Calculated properties

Calculations on Al4GaP4Sb in Cm, #8 with PET-MAD-S 1.6 (machine-learned potential) yield a bulk modulus K of 71 GPa. With PBEsol, we obtain for the (11-20) surface plane of carborundum in R3m, #160 (6.2 Å thick) a surface energy γ of 2.8 J/m². When SiC (phase not stated) is measured, the mean surface energy is 2.8 J/m² (ceramic). With HSE06@PBE, we obtain for CdZn2S2Se in P3m1, #156 a theoretical minimum direct energy gap of 1.579 eV. Calculations on CdHgZn3S5 in R3m, #160 with Stillinger-Weber (force field) yield an elastic constant C44 of 26.51 GPa, a Voigt-Reuss-Hill Poisson ratio ν_VRH of 0.330, a longitudinal wave speed cL in a polycrystal of 4.991 km/s, a polycrystalline transverse sound velocity of 2.512 km/s and a ΘD (elastic) of 300.5 K. Calculations on Pb6S5Se in C2/m, #12 with PBE (remark: without LO-TO splitting) yield an ω_max(Γ) of 198 1/cm. Calculations on a platinum atom occupying a ruthenium lattice site in RuGe in Pm-3m, #221 (1 in every 16 substituted) with r2SCAN yield a theoretical E_gap (HOMO-LUMO) of 0.000 eV. With WC, we obtain for a bismuth atom occupying an antimony lattice site in a sheet of SnSb2Te4 (1 in every 8 substituted) an E_vac − E_CBM of 4.4 eV. Calculations on a neutral fluorine interstitial defect in GaAl5PAs5 in Pm, #6 (cell size N_atoms = 24) with PBE yield a theoretical widest band gap in the vicinity of the Fermi level of 1.407 eV and a theoretical E_gap (HOMO-LUMO) of 0.000 eV.